crystal	symmetry	system	functional	net magnetic moment [μB/atom]
CsVSe$_2$ (cesium vanadium selenide)	C2/c	(001) face, 10.6 Å thick film	r²SCAN	0.50